First-principles data

H_i in amorphous InGaZnO$_4$, charge: -1, H–Zn bonds: 1.62 Å and 1.71 Å, nearest O to H: 2.53 Å; r2SCAN meta-GGA (remark: a learned potential made the glass; this method's wavenumbers just missed their lab check); highest harmonic vibrational frequency of H 1571 cm^-1; net Bader charge of H -0.42 e